{"formula": "the reaction COH* → CO* + H* on Si/Ti-terminated Ti5Si3(0001)", "xc": "harmonic transition-state theory on r2SCAN+rVV10//rev-vdW-DF2", "remark": "the same calculation in rev-vdW-DF2 missed its lab check on barriers; run without spin, with rev-vdW-DF2's change with spin added; the program warned about an electronic state", "log10 of the forward rate constant in s⁻¹ (200 °C)": 11.1, "log10 of the forward rate constant in s⁻¹ (300 °C)": 11.5, "log10 of the forward rate constant in s⁻¹ (400 °C)": 11.8, "log10 of the backward rate constant in s⁻¹ (300 °C, per site at unit coverages)": -7.9}